Computed values

1. amorphous oxide with a metal composition of In:Ga:Zn = 1:2:1, In atom (neighbours O at 2.09, 2.11, 2.15, 2.17 and 2.34 Å; nearest metal Ga at 3.04 Å; 4.83 Å from the defect) at an O vacancy holding two H (charge +1; as H2; the missing O was bonded to 1 In, 1 Ga and 1 Zn; nearest metals Ga at 2.0 Å, Zn at 2.0 Å, In at 2.9 Å, Ga at 3.1 Å and Ga at 3.2 Å): HSE06 on r2SCAN geometries (remark: not checked against measurements; a learned potential made the glass; this method's Ga and In couplings were 30 to 70% too small in two measured radicals; the isotropic part lacks core polarization; this form is never the stable one in HSE06) isotropic ¹¹⁵In hyperfine coupling 107 MHz, principal ¹¹⁵In hyperfine value (smallest in size) 105 MHz, principal ¹¹⁵In hyperfine value (middle in size) 106 MHz, principal ¹¹⁵In hyperfine value (largest in size) 109 MHz
2. the gas-phase dissociative ionization e⁻ + V(vinyl)Cl3 → V(vinyl)Cl2 + Cl⁺ + 2 e⁻: B2GP-PLYP-D3(BJ)//ωB97X-D3(BJ) (remark: not checked against measurements) thermochemical threshold energy at 0 K 16.33 eV
3. (2×1) Si(100) with F on every dimer atom, one each, etch step (*Ge)SiF3 + F2(g) → *GeF + SiF4(g) (F2 breaking the last Si-Ge back bond; once the site has reacted with 2 F2; Ge in place of three of the site's Si neighbours), lateral cell area of 1.18 nm²: r2SCAN+rVV10 (remark: not checked against measurements) adsorption energy before reaction (negative if bound) -0.14 eV, reaction energy (from the separated reactants to the separated products) -6.82 eV
4. amorphous Al2O3 with 7.2 OH per nm², Si atom (in I3Si; bonded to 3 I, and to O of the surface) of reacted SiI4 (split into I3Si (on O) and I (with no bond to the surface)), coverage 0.90 per nm²: r2SCAN ΔSCF on r2SCAN+rVV10 geometries (remark: not checked against measurements; one small patch, and a learned potential made the glass; the surface is metastable, as it has a lower form; other products may be lower) core-level Si 2p3/2 binding-energy shift (relative to Si bonded to 4 I in gaseous SiI4) -0.97 eV, initial-state part of the Si 2p3/2 shift (relative to Si bonded to 4 I in gaseous SiI4) -0.43 eV, final-state (screening) part of the Si 2p3/2 shift (relative to Si bonded to 4 I in gaseous SiI4) -0.54 eV
5. amorphous HfO2 on monolayer MoS2, O atom (bonded to 1 O at 1.44 Å and 3 Hf at 2.29 to 2.32 Å; 1.4 Å from the defect's centre; 3.2 Å into the amorphous HfO2 from the interface) at an O dangling bond (backed by one Hf) (charge +1; 2.4 Å into the amorphous HfO2 from the interface) in a stack: HSE06 ΔSCF on HSE06+D3(BJ) geometries (remark: atoms' shifts narrowly missed their lab check; one small model of the interface; atoms move off their sites) core-level O 1s binding-energy shift (relative to the mean line inside the amorphous HfO2 without the defect) 2.80 eV
6. GaN(000-1) surface with hydrogen adatoms, reaction GaCH3(g) + H* → GaH(CH3)* (insertion in a surface bond) at a surface N atom, H-covered to 0.75 monolayer, 1.05 nm² periodic surface cell: ωB97M-V//r2SCAN+rVV10 (remark: not checked against measurements) activation barrier (from the adsorbed state) 1.40 eV, transition-state energy (relative to the separated reactants) 0.16 eV, reverse barrier 1.53 eV
7. AlCp adsorbed on Al-terminated θ-CuAl2(001): detailed balance with unit sticking on RPBE//rev-vdW-DF2 (remark: the same calculation in rev-vdW-DF2 missed its lab check on binding energies) log10 of the desorption rate constant in s⁻¹ (200 °C) 7.6, log10 of the desorption rate constant in s⁻¹ (300 °C) 9.0, log10 of the desorption rate constant in s⁻¹ (400 °C) 9.9
8. amorphous oxide with a metal composition of In:Ga:Zn = 3:1:2, Zn atom (bonded to 5 O; to 6 O without the defect; 2.53 Å from the defect) at an O vacancy holding one H (charge +1; as H on metal; the missing O was bonded to 1 In and 3 Zn; nearest metals Zn at 2.0 Å, In at 2.1 Å, Zn at 2.4 Å, Zn at 2.5 Å and Zn at 3.4 Å): r2SCAN (remark: such values missed their lab check; a learned potential made the glass) quadrupole coupling C_Q of ⁶⁷Zn 26.9 MHz, field-gradient asymmetry η 0.30
9. Ca and Zr co-doped wurtzite AlN (16.7% and 16.7% of cation sites, respectively), (0001) epitaxial film, +3% biaxial strain, alloy modeled by one Al<sub>32</sub>Ca<sub>8</sub>Zr<sub>8</sub>N<sub>48</sub> SQS: r2SCAN+rVV10 (remark: not checked against measurements) longitudinal sound speed along c at open circuit 7.88 km/s
10. chlorinated m-HfO<sub>2</sub>(-111) with 9.2 Cl/nm², reaction Hf* + 4 Cl* + 2 NMe3(g) → Hf vacancy + HfCl4(NMe3)2(g) at a top Hf atom (originally bonded to 4 O and 3 Cl), lateral cell area of 1.31 nm²: HSE06-D3(BJ)//r2SCAN+rVV10 (remark: not checked against measurements; includes the strain of a crowded layer; may include a rearrangement of the surface) overall reaction energy per atom removed 0.09 eV
11. reaction Ta(CH3OH)N* → TaN* + CH3OH* on N-terminated ε-TaN(10-11): RPBE//rev-vdW-DF2 (remark: this method puts whole depositions too far uphill) reaction energy (each species adsorbed separately) -0.04 eV
12. Ti<sub>3</sub>AlC(001)/m-HfO<sub>2</sub>(001)/Ti<sub>3</sub>AlC(001) stack with an interstitial F, 4.1 Å deep in the electrode from interface 1, areal density 7.5×10¹³ cm⁻²: PBEsol (remark: one site in one model; the oxide holds a little charge at the Fermi level; only its sign was checked against measurements) shift of the electron barrier (positive if the effective work function rises) 0.00 eV
13. Re2Al (I4/mmm), Al on Re's site paired with one Re vacancy: r2SCAN (remark: not checked against measurements; uses lower magnetic states in which it wasn't relaxed) migration volume (in the basal plane) 3.1 Å³, Vineyard attempt frequency (in the basal plane) 39 THz, magnitude of the saddle's imaginary frequency (in the basal plane) 1.9 THz
14. polar orthorhombic (Pca21) ZrO<sub>2</sub> with Mg on 3.12% of the cation sites and compensating vacancies on 1.56% of the O sites, (111) thin film, in-plane biaxial strain +2%, one Zr<sub>31</sub>MgO<sub>63</sub> quasirandom supercell, homogeneous ferroelectric switching along the polar/spacer layer-exchange path: LDA (remark: the same calculation in r2SCAN+rVV10 missed its lab check; real films switch at far lower fields) intrinsic coercive field from the path's steepest slope (forward) 7.9 MV/cm, intrinsic coercive field from the path's steepest slope (backward) 5.2 MV/cm
15. single gas-phase pair of neutral O and Y atoms, lowest electronic state located, positive if the negative end points away from Y: scalar-relativistic r2SCAN dipole moment (0.45 Å apart) 0.70 D, dipole moment (0.5 Å apart) 0.74 D, dipole moment (0.6 Å apart) 0.46 D, dipole moment (0.7 Å apart) 1.19 D, dipole moment (0.8 Å apart) 0.49 D, dipole moment (0.9 Å apart) -4.26 D
16. Ti(NH<sub>2</sub>)Br<sub>3</sub>* dissociation into TiBr<sub>3</sub>* and NH<sub>2</sub>* on the N/Ti-terminated TiN(100) surface: harmonic transition-state theory on RPBE//rev-vdW-DF2 log10 of the forward rate constant in s⁻¹ (200 °C) -2.9, log10 of the forward rate constant in s⁻¹ (300 °C) 0.0, log10 of the forward rate constant in s⁻¹ (400 °C) 2.1, log10 of the backward rate constant in s⁻¹ (300 °C, per site at unit coverages) 9.7
17. thermal ALD of Ru on Ru(0001) from RuO4, then HI, then H2, doses: 10 Pa for 2 s then 100 Pa for 10 s then 100 Pa for 10 s, with 5 s purges: a mean-field microkinetic model on RPBE//rev-vdW-DF2 (worse than guessing on published processes) (remark: this model missed its lab check; self-limited growth) net Ru growth per cycle (200 °C) 0.99 atoms/nm², net Ru growth per cycle (300 °C) 1.8 atoms/nm², net Ru growth per cycle (400 °C) 0.15 atoms/nm²
18. lanthanum-doped tetragonal Hf<sub>0.5</sub>Zr<sub>0.5</sub>O<sub>2</sub> (space group P42/nmc) with La on 12.5% of its cation sites and compensating vacancies on 3.12% of its O sites, polar-phase (111) in-plane lattice, ε<sub>∥</sub> = -2%, this phase in its lowest-energy epitaxial orientation, single quasirandom Hf<sub>14</sub>Zr<sub>14</sub>La<sub>4</sub>O<sub>62</sub> supercell: PBEsol (remark: not checked against measurements; the tetragonal cell is distorted, and is tetragonal only on average) mean optical permittivity 5.27
19. a-SiO<sub>2</sub> with OH coverage of 4.1 nm⁻², O atom (in a molecule with no bond to the surface; bonded to H and C; donating an H bond to O) of intact adsorbed HCOOH, areal coverage of 0.69 per square nanometer: HSE06 ΔSCF on r2SCAN+rVV10 geometries (remark: its lab check passed, but had no case like this; one small patch, and a learned potential made the glass; the surface is metastable, as it has a lower form) core-level O 1s binding energy (from the vacuum level of the adsorbate-free surface, calibrated to one measured line) 540.07 eV, core-level O 1s binding-energy shift (relative to the substrate's own line) 1.90 eV
20. one W atom on a freestanding ML h-BN membrane with a single B-site vacancy (V_B), where the atom settles on the sheet: r2SCAN+rVV10 Bader charge of W 1.48 e, Hirshfeld moment of W 2.52 μB, net spin moment 3 μB, shortest W-N distance 1.93 Å
21. layer of atomic bromine adsorbed on silicon-terminated C49-TiSi<sub>2</sub>(021) (cell axes ordered a < c < b), simulation cell of 1.36 nm² in the surface plane: rev-vdW-DF2 (remark: not checked against measurements; the surface itself rearranges; may be far too high, as forms that rebuild the surface were set aside) mean formation energy per adsorbate (10.3 per nm², against Br2(g)) -1.49 eV
22. amorphous In-Ga-Zn oxide (In:Ga:Zn = 4:2:3), Ga atom (neighbours O at 1.81, 1.84, 1.86 and 1.86 Å; nearest metal In at 3.04 Å), defect-free, quenched sample 2: r2SCAN ΔSCF (remark: not checked against measurements; a learned potential made the glass) core-level Ga 2p binding-energy shift (relative to its element's mean in the defect-free film) 0.04 eV
23. C15 HfMo<sub>2</sub>, structure optimized with r2SCAN: r2SCAN + SOC + Boltzmann transport with a constant relaxation time (remark: the same calculation in r2SCAN missed its lab check on Hall coefficients for a constant mean free path) ordinary weak-field Hall coefficient at 295 K (negative if electron-like) 1.04 ×10⁻¹⁰ m³/C
24. H atom transfer from adsorbed SiHN(CH<sub>3</sub>)<sub>2</sub> to the Si-terminated (112) surface of tetragonal MoSi<sub>2</sub>, leaving SiN(CH<sub>3</sub>)<sub>2</sub>*: rev-vdW-DF2 (remark: a lower path, on which other bonds change too, may exist; the barrier may be too low, as DFT didn't follow the whole path) Si-H distance in the transition state (breaking bond) 2.15 Å, magnitude of the transition state's imaginary frequency (rigid slab) 75 cm-1, net Bader charge on the adsorbate in the transition state -0.43 e, zero-point correction to the forward barrier -0.05 eV